Computed values

Task: estimate the r²SCAN result for RhOF in P2_1/c.
Answer: formation energy -1.28 eV/atom

Q: What does VASP (PBEsol with hybrid band edges) give for MoS2, doped with 10^17.85 cm⁻³ P, grown at 680 °C with anion share 0.65 (remark: in holes, at the solubility limit)?
A: The log10 of the doping limit per cm³ is 15.96.

Q: What does r2SCAN+rVV10 give for the CsTlF2(100) surface in P2_1/m?
A: The surface energy is 0.20 J/m2.

Task: estimate the DFT code (PBEsol) result for Si: silicon with 1 Cu and 2 H added, and 1 Si removed, in charge state −1, structure c7bfb6.
Answer: energy from the start 0.00 eV